First-principles data

compound; symmetry; case; functional; remark; result; expt.
BaCu₂SnS₃Se; P1, triclinic; -; HSE06; -; calculated energy gap 2.13 eV; BaCu2SnS3Se (P31): band gap 1.8 eV
Ti₄Ta₄CrMo; P-1, triclinic; -1.2% biaxial strain in the (001) plane; PBEsol; without LO-TO splitting; top zone-centre optical mode 249 1/cm; -
NbRuIrCo; Pmmm, orthorhombic; +1.6% biaxial strain in the (001) plane; MACE-MPA-0 (machine-learned potential); -; volume 14.3 Å³/atom; -
velikite (Cu₂HgSnS₄); -; -2% uniaxial strain along [110]; r2SCAN+SOC; -; "E_strain 1.990 meV atom⁻¹; uniaxial stress σ (positive in tension) -1.491 GPa"; -
Ti2Ru3PtAl2; I-4m2; -; PBEsol; -; "c33 390.1 GPa; c44 123.8 GPa; Poisson's ratio ν_H in the Hill approximation 0.270; longitudinal sound velocity v_l (polycrystalline) 6.368 km/s; polycrystalline transverse sound velocity 3.573 km/s; Debye temperature (elastic) 493.4 K"; -
tetragonal LaVO4; I41/amd; -; PBEsol; -; "lowest ω_opt(Γ) (< 0 if imaginary) 82.39 1/cm; lattice thermal conductivity at 300 K, averaged over x, y and z 7.658 W m-1 K-1; κ_L (⊥ c, 300 K) 6.742 W m-1 K-1; lattice contribution to the c-axis thermal conductivity at 300 K 9.492 W m-1 K-1; direction-averaged lattice contribution to the thermal conductivity at 300 K with every element isotopically pure 7.665 W m-1 K-1"; -
BaCaCdP₂; Cmc2₁, orthorhombic; -; HSE06; -; calculated energy gap 1.55 eV; -
Rb₂NaInI₄; P2/m, monoclinic; +1.5% biaxial strain in the (100) plane; PET-OMAD-S+D3(BJ) (machine-learned potential); -; "E_strain 0.952 meV atom⁻¹; average of the two in-plane principal stresses (tension taken as positive) 0.246 GPa"; -
NaCu2AsTe4; I-42m; -; HSE03; -; volume 29.9 Å³/atom; -
AgInSb; Ima2; -; optB88-vdW; doubtful: the k-mesh, or the interpolation on it, may be too coarse; D(E) averaged from about 0.4 eV below to about 0.4 eV above E_F 0.402 states/eV per atom; -
Ca₄PCl₅; C2/m, monoclinic; -; HSE06; -; lowest ω_opt(Γ) (< 0 if imaginary) 60.92 1/cm; -
CdHg₂TeSSe; P2₁, monoclinic; -; WC; doubtful: it includes the strain energy of another functional's geometry; ΔH_f -0.32 eV atom⁻¹; -
CaZrIr₂; P4/mmm, tetragonal; -; SevenNet-l3i5 (machine-learned potential); without LO-TO splitting; top zone-centre optical mode 231 1/cm; -
CdPbTeO₆; P312, trigonal; -; HSE06; -; volume 13.5 Å³/atom; -
wurtzite cadmium(II) sulfide; -; +4.5% biaxial strain in the (0001) plane, other dimensions held; PBEsol+D3; -; calculated energy gap 1.05 eV; unstrained CdS (greenockite, P63mc): band gap 2.4 eV
TiPtAuAg; I-4m2, tetragonal; -; PET-MAD-S 1.6 (machine-learned potential); -; lowest ω_opt(Γ) (< 0 if imaginary) 93.86 1/cm; -
ZnCdAs₂O₇; Cc, monoclinic; -; r²SCAN; doubtful: two programs disagree under PBEsol; average nearest-neighbor distance 1.757 Å; -
KInSTe; Cc, monoclinic; -; PBEsol; -; volume 33.4 Å³/atom; -
SrPb2Br5Cl; Cm; -; PBEsol+D3(BJ); -; average electron effective mass 0.75 m₀; -
W₃Ag; Pm-3m, cubic; -; LDA; -; "D(E) averaged from about 0.2 eV below to about 0.2 eV above E_F 0.575 states/eV per atom; Fermi-surface average of v_F 6.216 10⁵ m/s"; -
Mg₃InN₃; P4/mmm, tetragonal; -; HSE06; -; D(E) averaged from about 0.2 eV below to about 0.2 eV above E_F 0.307 states/eV per atom; -
AgCuBi₂S₂Te₂; C2, monoclinic; -; optPBE-vdW; -; calculated E_g (direct) 0.447 eV; -
Ti₂InS; R3m, rhombohedral; -; BEEF-vdW; -; ΔH_f -0.74 eV atom⁻¹; -
ordered SrTe₀.₇₅S₀.₂₅; Pm-3m, cubic; -; vdW-DF3-opt1; -; B_0 40 GPa; -